DFT results

indium gallium zinc oxide (ZnInGaO4) (R3m), substitutional Co on the Ga site, ordered structure, neutral charge state, 2 unpaired electrons, defect concentration 1×10²⁰ cm⁻³ / PBEsol (partly with r2SCAN force constants) + T-matrix and Boltzmann transport (remark: the same calculation in r2SCAN missed its lab check; leaves out scattering by the defect's spin or reorientation; the real, disordered material conducts heat much less well) / in-plane (⊥ c) lattice thermal conductivity at 300 K: 25.0 W/m-K / κ_L ∥ c at 300 K: 18.4 W/m-K
β-silicon carbide, substitutional Hf on the C site, relaxed off-site Hf, interstitial–vacancy-like configuration, defect charge +2, excluding scattering by free electrons and holes / HSE06 (partly with r2SCAN force constants) + T-matrix and Boltzmann transport (remark: the same calculation in r2SCAN missed its lab check on dopants that give free carriers; the defect's scattering is probably a little low; may not be converged in the phonon mesh; from a small supercell, whose images affect the defect strongly) / phononic thermal conductivity at 300 K with 1 × 10¹⁷ defects per cubic centimeter: 532 W/m-K / phononic thermal conductivity at 300 K with 1 × 10¹⁸ defects per cubic centimeter: 478 W/m-K / 300 K lattice thermal conductivity at a defect density of 1E19 cm-3: 314 W/m-K / lattice thermal conductivity κ_L (300 K, 1e20 defects/cm³): 118 W/m-K